{"formula": "cobalt(II) fluoride", "sg": "P-3m1", "xc": "DFT-HSE06", "computed Eg (direct) [eV]": 5.08}
{"formula": "LiIrF6", "sg": "R-3", "xc": "DFT-r2SCAN", "largest site-resolved magnetic moment [Bohr magnetons]": 0.90, "saturation magnetisation μ_0M_s [T]": 0.00}